Simulation summary

Within r2SCAN, IrP2RhSr (I-4m2) is found to have a DOS at EF with SOC of 0.41 per eV per atom.